Computed values

| compound | system | theory | remark | result |
|---|---|---|---|---|
| CH(SiH)CHCHCHCH ring adsorbed on Si/Ti-terminated Ti₅Si₃(0001) | - | optB88-vdW//rev-vdW-DF2 | the same calculation in rev-vdW-DF2 missed its lab check; the program warned about an electronic state; some starts fell apart, so it may be short-lived | formation energy referenced to gas-phase SiH₄, CH₄ and H₂ 4.15 eV |
| HCOO* on Ru(0001) at an acac precoverage of 2.5 nm⁻² | 1.59 nm² cell, acac: acetylacetonate | optB88-vdW//rev-vdW-DF2 | the same calculation in rev-vdW-DF2 missed its lab check on clean surfaces | formation energy referenced to gas-phase H₂O, CH₄ and H₂ 0.37 eV |
| an Al vacancy near the interface of Si3N4 on the polar faces of Al0.25Ga0.75N | 3.2 Å into the Al0.25Ga0.75N from interface 1, the metal face, (0001), of Al0.25Ga0.75N against Si3N4, at a site bonded to 4 N, Fermi level at the VBM of Al0.25Ga0.75N, against fcc Al | r²SCAN | one site in one model; a nearby site is lower; a lower state of another sort isn't counted; the defect moves or rebonds away from this site; not checked against measurements | E_form(q = -3) 13.14 eV |
| SiH2Cl adsorbed on Si-terminated CoSi2(111) precovered with 2.7 Me-amd per nm² | 1.49 nm² cell, Me-amd: N,N'-dimethylacetamidinate | optB88-vdW//rev-vdW-DF2 | the same calculation in rev-vdW-DF2 missed its lab check on clean surfaces; the layer has a lower arrangement that the search missed | formation energy referenced to gas-phase SiH₄, HCl and H₂ -2.33 eV |
| CH₂ on the (110) surface of molybdenum precovered with 3.6 PF₃ species per nm² | simulation cell of 1.12 nm² in the surface plane | r²SCAN+rVV10//rev-vdW-DF2 | the same calculation in rev-vdW-DF2 missed its lab check on clean surfaces | ΔE_form (ref. CH₄(g) and H₂(g)) 0.22 eV; change in adsorption energy relative to the clean surface (positive = weaker binding) 0.03 eV |
| B interstitial close to the Si(001)/Si₄O₅N₂ interface | 0.5 Å into the amorphous Si4O5N2 from interface 2, bonded to 1 O + 2 Si at charge +1, bonded to 1 N + 1 O + 1 Si at charge -1, Fermi level at the VBM of Si, against α-rhombohedral B | HISS | one site in one model; its depth differs with its charge; not checked against measurements | E_form(q = +1) 1.16 eV |
| interstitial H near the amorphous SiO₂/β-Ga₂O₃(010) interface | 1.6 Å into the amorphous SiO2 from interface 2, bonded to 1 O at charge +1, bonded to 1 Ga at charge -1, Fermi level at the VBM of β-Ga2O3, against H2 molecules | HISS | one site in one model; includes a wider rearrangement of the stack; its depth differs with its charge; not checked against measurements | E_form(q = -1) 3.50 eV |
| AlBrI adsorbed on the ZrAl₃(110) surface, D0₂₃ structure, Al-terminated | - | RPBE//rev-vdW-DF2 | the same calculation in rev-vdW-DF2 missed its lab check | ΔE_form (ref. Al(s), HBr(g), HI(g), H₂(g)) -2.94 eV |
| C at an interstitial site near the interface between (0001)-oriented 4H-SiC and its Al₂O₃ overlayer | 0.6 Å into the amorphous Al2O3 from interface 2, the C face, (000-1), of 4H-SiC against Al2O3, bonded to 1 C + 1 O at charge +2, bonded to 1 Al + 1 C + 1 O at charge -4, Fermi level at the VBM of 4H-SiC, against graphite | r²SCAN | one site in one model; not checked against measurements | E_form(q = +2) 1.36 eV; E_form(q = +1) 1.69 eV |
| adsorbed CH₂CCHC on Ir(111) with preadsorbed C at 3.9 atoms/nm² | simulation cell of 1.03 nm² in the surface plane | r²SCAN+rVV10//rev-vdW-DF2 | the same calculation in rev-vdW-DF2 missed its lab check on clean surfaces; the search may have missed a lower arrangement of the layer | ΔE_form (ref. CH₄(g) and H₂(g)) 4.72 eV; change in adsorption energy relative to the clean surface (positive = weaker binding) 0.89 eV |
| interstitial O atom in the vicinity of the a-HfO₂/a-Al₂O₃ interface | 5.5 Å from interface 1 on the a-Al₂O₃ side, q = +1: 1 Al + 1 O neighbours, q = -2: 3 Al neighbours, EF = E_VBM(a-HfO₂), O₂ molecule as reference | r²SCAN | one site in one model; not checked against measurements | E_form(q = 0) 1.24 eV; E_form(q = -1) 2.02 eV |
| SiH₂CH₃ adsorbed on Si-terminated PtSi(011) (axes b < a < c) precovered with 7.6 F per nm² | simulation cell of 1.58 nm² in the surface plane | optB88-vdW//rev-vdW-DF2 | the same calculation in rev-vdW-DF2 missed its lab check on clean surfaces; the surface itself rearranges; the layer rearranges into a lower form than its reference; may include a further rebuilding of the surface | formation energy referenced to gas-phase CH₄, SiH₄ and H₂ -0.34 eV; change in adsorption energy relative to the clean surface (positive = weaker binding) 0.47 eV |
| Hf(cyclo[CCHCHCHCH])CpCl adsorbed on Hf/N-terminated HfN(100) | - | RPBE//rev-vdW-DF2 | the same calculation in rev-vdW-DF2 missed its lab check | ΔE_form (ref. Hf(s), CH₄(g), HCl(g), H₂(g)) 9.41 eV |
| atomic N adsorbed on Rh(111) precovered with 1.9 (MeCp) per nm² | 1.57 nm² cell | optB88-vdW//rev-vdW-DF2 | the same calculation in rev-vdW-DF2 missed its lab check on clean surfaces | ΔE_form (ref. NH₃(g) and H₂(g)) 0.35 eV |
| oxygen vacancy near the interface of (0001)-oriented GaN with HfO₂ | Ga-face (0001) GaN/a-HfO₂ interface 1, site 3.3 Å into the HfO₂, bonded to 4 Hf, EF = E_VBM of GaN, μ from O₂ molecules | HISS | one site in one model; not converged with the cell's size; not checked against measurements | E_form(q = 0) 6.90 eV; E_form(q = -2) 15.54 eV |
| MoBr on Si-precovered (14.8 nm⁻²), Si-terminated Mo₃Si(110) | simulation cell of 1.35 nm² in the surface plane | rev-vdW-DF2 | this method missed its lab check on clean surfaces; the surface itself rearranges; the layer has a lower arrangement that the search missed | formation energy referenced to solid Mo and gas-phase HBr and H₂ -1.36 eV; change in adsorption energy relative to the clean surface (positive = weaker binding) -0.44 eV |
| V_Si near the interface of HfO₂/SiO₂ on Si₀.₇₅Ge₀.₂₅(001) strained to Si | 7.3 Å into the Si0.75Ge0.25 from interface 4, the lower (001) face of Si0.75Ge0.25 against SiO2, at a site bonded to 1 Ge + 3 Si, Fermi level at the VBM of Si0.75Ge0.25, against Si | r²SCAN | one site in one model; includes a wider rearrangement of the stack; the carrier is trapped on other atoms nearby; not checked against measurements | E_form(q = +1) 3.56 eV |
| SiH2CH3 adsorbed on Si-terminated TaSi2(10-12) precovered with 7.9 CH3 per nm² | 1.53 nm² cell | rev-vdW-DF2 | this method missed its lab check on clean surfaces; the surface itself rearranges; the layer rearranges into a higher form than its reference, and a lower one may exist; an adsorbed state may be short-lived; the layer has a lower arrangement that the search missed | formation energy referenced to gas-phase CH₄, SiH₄ and H₂ 0.36 eV; change in adsorption energy relative to the clean surface (positive = weaker binding) 1.20 eV |
| interstitial H near the interfaces of the Hf₀.₅Zr₀.₅O₂/SiO₂ stack on Si(001) | 0.7 Å into the amorphous SiO2 from interface 2, the first interface of SiO2 with Hf0.5Zr0.5O2, bonded to 1 O at charge +1, bonded to 1 Hf at charge -1, Fermi level at the VBM of Si, against H2 molecules | HSE | one site in one model; its depth differs with its charge; not checked against measurements | E_form(q = -1) 0.69 eV |
| interstitial Cl in amorphous In-Zn oxide (In:Zn = 1:1) | at a site where it rests at charge -1 as a chloride ion, with Cl bonded to Zn at 2.36 Å, Zn at 2.51 Å, Zn at 2.69 Å, Fermi level at the conduction band minimum, against ½Cl2 | DD-PBE0 | a learned potential made the glass; not checked against measurements; one site in one model | E_form, charge state -1 -0.89 eV |
| Al(dmap)(CH3) adsorbed on Al-terminated θ-CuAl2(001) precovered with 3.3 dmap per nm² | 1.83 nm² cell, dmap: 1-dimethylamino-2-propoxide | r²SCAN+rVV10//rev-vdW-DF2 | the same calculation in rev-vdW-DF2 missed its lab check on clean surfaces | ΔE_form, energy zero set by solid Al and CH₄, H₂O, NH₃ and H₂ gases 5.30 eV |
| near-interface Ga_Al in an a-Al₂O₃/a-In₃GaZn₂O₈ stack | 1.2 Å into the amorphous Al2O3 from interface 2, at a site bonded to 4 O, Fermi level at the VBM of amorphous In3GaZn2O8, against α-Ga and fcc Al | HISS | one site in one model; a hybrid's energy for a metal is a doubtful reference; not checked against measurements | E_form(q = 0) 3.00 eV |
| V_Si near the interface of SiO₂ on strain-relaxed Si₀.₂₅Ge₀.₇₅(001) | 1.0 Å into the Si0.25Ge0.75 from interface 1, at a site bonded to 1 Ge + 1 O + 2 Si, Fermi level at the VBM of Si0.25Ge0.75, against Si | HISS | one site in one model; includes a wider rearrangement of the stack; not converged with the cell's size; not checked against measurements | E_form(q = -2) 4.12 eV |
| Ga vacancy near the interface of a HfO₂ layer on a GaAs(110) substrate | 7.1 Å into the GaAs from interface 2, the lower (110) face of GaAs against HfO2, at a site bonded to 4 As, Fermi level at the VBM of GaAs, against α-Ga | HISS | one site in one model; a hybrid's energy for a metal is a doubtful reference; not checked against measurements | E_form(q = -1) 4.82 eV; E_form(q = -2) 5.40 eV; E_form(q = -3) 6.29 eV |